DFT results

Sn2P2Se6 in P21/c was studied in r2SCAN+D3, where its enthalpy of formation equals -0.3 eV per atom.